With HSE06, we obtain for Si on S's site in free-standing monolayer 1T-HfS2 (remark: a charge is only barely stable; such values missed their lab check) a trap level Et − Ev (1-/2-) of 2.10 eV, a trap depth Ec − Et (1-/2-) of 0.08 eV and an ε(-1/-2) vs. vacuum of -4.95 eV.

Calculations on gaseous WO2H (name: hydridodioxotungsten) with B2GP-PLYP-D3(BJ)//ωB97X-D3(BJ) (remark: not checked against measurements) yield an ionisation energy (vertical) of 9.23 eV, an adiabatic IP of 8.77 eV and an EA (vertical) of 1.67 eV.